Simulation summary

diamond cubic Si in Fd-3m, interstitial Ru, in its lowest form at each charge by DFT-r2SCAN → relaxation volume (charge 0) 2.2 Å³, slope of the formation energy with tensile biaxial strain in the (001) plane (charge 0) -17 meV/%, slope of the formation energy with tensile strain under uniaxial stress along [110] (charge 0) -8 meV/%